Calculated properties

vdW-DF2 run on ordered K0.5Na0.5InSi (P4mm) finished: formation enthalpy = 0.06 eV/atom
WC run on LaHgSi (P63/mmc) finished: density of states within about 0.2 eV of the Fermi energy = 0.671 states/eV per atom
DFT (r2SCAN) run on Rb3K3OTe2 (Fmm2) (remark: without LO-TO splitting) finished: highest-frequency Γ mode without LO–TO splitting = 325 cm-1
DFT-LDA run on Hf2Sn (I4/mcm) finished: V/N = 20.9 Å3/atom
DFT (PBEsol) run on La2PdCuGe2 (P-6m2) finished: bulk resistivity at room temperature = 75.1 μΩ-cm
GAM run on LiSrSb (P4/nmm) finished: softest optical mode frequency at q = 0 (negative if unstable) = 66.13 cm-1
DFT (r2SCAN) run on Pt2Ge3SeTe4 (Imm2) (remark: without LO-TO splitting) finished: highest-frequency Γ mode without LO–TO splitting = 176 cm-1
optB88-vdW run on Au2SnSb (R-3m) finished: density of states within about 0.2 eV of the Fermi energy = 0.501 states/eV per atom, average Fermi velocity = 9.478 10⁵ m/s, Voigt–Reuss–Hill shear modulus = 15.33 GPa, E_Hill = 42.77 GPa, elastic stiffness constant C11 = 90.48 GPa, elastic stiffness constant C12 = 49.83 GPa
DFT (PBEsol) run on SrLi2GeS2Se2 (C2) finished: theoretical Eg (direct) = 1.442 eV
hybrid DFT (HSE06) run on hcp Rh (P63/mmc), at 4 GPa (remark: doubtful) finished: average Fermi velocity = 4.837 10⁵ m/s
DFT (PBEsol) run on GaAl5P5As (Cm), P = 1 GPa finished: V/N = 20.6 Å3/atom
PBEsol+D3(BJ) run on Cs2SrF4 (I4/mmm) finished: V/N = 22.0 Å3/atom
MS-PBEl run on chromium tetraboride (Immm) finished: density of states within about 0.2 eV of the Fermi energy = 0.111 states/eV per atom
hybrid DFT (HSE06) run on Ti6PtAu (Pm-3), in the Ti6PtIn lattice finished: theoretical bandgap = 0.00 eV
PET-OMAD-S (machine-learned potential) run on VTaC2 (P4mm) (remark: without LO-TO splitting) finished: highest-frequency Γ mode without LO–TO splitting = 769 cm-1
DFT (PBEsol) run on Mg6NiPtPd4 (I4/mmm), +1.6% uniaxial strain along [001], other dimensions held (remark: without LO-TO splitting) finished: highest-frequency Γ mode without LO–TO splitting = 324 cm-1
hybrid DFT (HSE06) run on 4H-silicon carbide, P = 2.5 GPa finished: theoretical bandgap = 3.22 eV [experiment: SiC (4H, P63mc) at ambient pressure: band gap 3.26 eV (indirect)]
PET-OMAD-S (machine-learned potential) run on ZnGa4P4S (R3m) finished: Voigt–Reuss–Hill shear modulus = 43.20 GPa, E_Hill = 109.2 GPa, elastic stiffness constant C11 = 143.2 GPa, elastic stiffness constant C12 = 48.34 GPa, elastic stiffness constant C13 = 39.37 GPa, elastic stiffness constant C33 = 153.5 GPa
HSEsol run on Co3Cd2B2 (Cmmm) finished: net magnetization = 0.55 μB per atom
PET-MAD-S 1.6 (machine-learned potential) run on Ti3WPd2 (Cmmm), P = 3 GPa finished: V/N = 15.4 Å3/atom
DFT (r2SCAN) run on ordered In0.75Ga0.25Sb (I-42m) (remark: without LO-TO splitting) finished: highest-frequency Γ mode without LO–TO splitting = 205 cm-1
DFT-LDA run on Ga2Se2S (Cm) finished: V/N = 24.6 Å3/atom
r2SCAN+D3(BJ) run on VSe2 (R3m), at 3 GPa finished: volume change = -6.302 %
PET-OMat-S (machine-learned potential) run on ScCoSi (P4/nmm) finished: elastic stiffness constant C44 = 61.02 GPa, Poisson's ratio (Voigt–Reuss–Hill average) = 0.254, longitudinal wave speed cL in a polycrystal = 6.742 km/s, transverse sound velocity vt of the polycrystalline aggregate = 3.874 km/s, elastic Debye temperature θD = 516.9 K